Simulation summary

Task: estimate the r2SCAN with semicore states result for an O atom (bonded to 2 In and 1 Ga at 1.85 to 2.13 Å) (the lower in coupling of 2 such) in low-density amorphous structure of InGaZnO4 at 5.24 grams per cubic centimetre (no defects, quench #8) (remark: such values missed their lab check; a learned potential made the glass).
Answer: ¹⁷O NMR quadrupolar coupling parameter C_Q 3.16 MHz